1. rhombohedral Cd3Zn2S4Te in R3m, no. 160: HSE06 calculated smallest direct gap 1.210 eV
2. monoclinic Sr2Ni2In3Sn3 in C2, no. 5: PBEsol calculated bandgap energy 0.00 eV